Task: estimate the hybrid DFT (HSE06) result for the (100) surface plane of Fr$_2$AgAuCl$_6$ (space group I4/mmm) (d$_{slab}$ = 10.9 Å).
Answer: calculated VBM–CBM gap 2.28 eV

Task: estimate the hybrid DFT (HSE06) result for the (10-10) surface of Sc2Zn3Al (space group P63/mmc) (13.6 Å film).
Answer: workfunction 3.49 eV

Q: What does hybrid DFT (HSE06) give for the (110) surface plane of V$_8$Co (space group I4/mmm) (d$_{slab}$ = 12.3 Å)?
A: The workfunction is 5.03 eV.

Q: What does HSEsol give for ordered K$_{1.5}$Na$_{1.5}$Bi (space group P3m1)?
A: The calculated VBM–CBM gap is 0.32 eV.

Q: What does hybrid DFT (HSE06) give for Cs$_2$PdH$_4$ (space group P4$_2$/mnm)?
A: The m$_e$* is 1.13 mₑ.

Task: estimate the DFT (r2SCAN) result for Pb substituting for In in CeAg2In (space group Fm-3m) (1 in 8) (remark: doubtful: the cells may be in different spin or electronic states, so their differences needn't come from the stated change).
Answer: N(E) within ~0.4 eV of E$_F$ 0.981 states/eV per atom, near-E$_F$ spin polarization 63.87 %, total spin magnetic moment of the cell 7.712 μB and highest spin magnetic moment among all atomic sites 0.912 μB

Q: What does DFT (PBEsol) give for the point defect $\mathrm{Mg_{Si}}$ in titanium disilicide (space group P3$_2$12) (1/18 substitution)?
A: The N(E) within ~0.4 eV of E$_F$ is 0.499 states/eV per atom.

Task: estimate the DFT (PBEsol) result for Cu3Ag4AuAl (space group Cm).
Answer: V/N 14.8 Å^3/atom

Q: What does PET-MAD-S 1.6 (machine-learned potential) give for BaHAt (space group P4/nmm)?
A: The B$_0$ is 20 GPa.

Task: estimate the HISS result for Cu substituting for Ir in Ti6IrPd (space group Pm-3) (1 in 4).
Answer: N(E) within ~0.4 eV of E$_F$ 0.750 states/eV per atom

Task: estimate the DFT (r2SCAN) result for Cd substituting for Ru in B2 TiRu (space group Pm-3m) (1 in 16).
Answer: lattice parameter a 3.081 Å, average distance from the dopant site to its 8 nearest neighbors 2.733 Å and ΔV/V (per-atom volumes) 1.408 %

Q: What does DFT (r2SCAN) give for the (100) surface plane of CaPtZnAl$_2$ (space group I4mm) (d$_{slab}$ = 8.2 Å)?
A: The ⟨d$_{NN}$⟩ is 2.597 Å, the film thickness (nucleus to nucleus) is 6.304 Å and the closest atom–atom distance is 2.426 Å.

Task: estimate the r2SCAN+rVV10 result for orthorhombic Ti$_3$Sn.
Answer: N(E) within ~0.4 eV of E$_F$ 1.011 states/eV per atom

Q: What does hybrid DFT (HSE06) give for the (100) surface plane of Ag$_4$Cu (space group P4/nmm) (d$_{slab}$ = 11.4 Å)?
A: The workfunction is 4.12 eV.

Q: What does DFT (r2SCAN) give for Ge$_2$Si$_5$C (space group Cm)?
A: The closest atom–atom distance is 1.946 Å.

Q: What does hybrid DFT (HSE06) give for the point defect $\mathrm{Ni_{Co}}$ in olivine-type cobalt(III) phosphate (25% Ni doping) (remark: not the ground state; doubtful: two programs disagree under PBEsol)?
A: The total spin magnetic moment of the cell is 13 μB and the highest spin magnetic moment among all atomic sites is 3.179 μB.

Task: estimate the DFT (r2SCAN) result for titanium orthosilicate (space group P6$_3$mc).
Answer: m$_e$* 2.95 mₑ

Q: What does HISS+SOC give for the (100) surface plane of ordered In$_{0.2}$Al$_{0.8}$Sb (space group I-4) (d$_{slab}$ = 14.8 Å)?
A: The electron affinity is 4.31 eV.

Q: What does DFT (r2SCAN) give for BeCdSnPbAs$_4$ (space group C2)?
A: The V/N is 25.9 Å^3/atom.

Task: estimate the hybrid DFT (HSE06) result for the point defect $\mathrm{Sc_{i}}$[0] in discandium trisulfide (space group R-3) (30-atom supercell).
Answer: calculated maximum bandgap in the neighbourhood of the Fermi energy 1.684 eV and calculated energy separation between the highest filled and lowest empty states 0.000 eV
Experimentally, undoped Sc2S3 (Fddd) has a band gap of 2.8 eV.

Q: What does optPBE-vdW give for Bi substituting for S (site 2 of 2) in Hf2TaS4Se2 (space group P-3m1) (1 in 16) (remark: doubtful: it includes the strain energy of another functional's geometry)?
A: The substitution energy is 3.41 eV.

Q: What does PBEsol+D3(BJ) give for AuAsO$_4$ (space group I-4) (remark: doubtful: it includes the strain energy of another functional's geometry)?
A: The E$_{form}$ is -0.45 eV per atom.

Task: estimate the hybrid DFT (HSE06) result for the point defect $\mathrm{Nb_{Sc}}$ in CaScPt$_2$Ga$_2$ (space group P-3m1) (1/6 substitution).
Answer: N(E) within ~0.4 eV of E$_F$ 0.449 states/eV per atom

Q: What does DFT (PBEsol) give for Rb2Al2As2O (space group P-1)?
A: The calculated VBM–CBM gap is 1.79 eV.